Calculated properties

| Compound | Symmetry | Case | Method | Result |
|---|---|---|---|---|
| HfZrO4 | P-4m2 | - | r²SCAN | spin-orbit-corrected cohesive energy E_coh 7.56 eV atom⁻¹ |
| rhombohedral Y2Fe17C3 | R-3m | one iron and one yttrium atom with their lattice sites swapped, charge: 0 | r²SCAN | antisite pair formation energy (nearby sites) 3.95 eV |